DFT results

Calculations on Si: silicon with 3 H added and 1 Si removed, in charge state +1, structure 5aecdb with DFT-r2SCAN yield an energy relative to the initial configuration of -3.71 eV.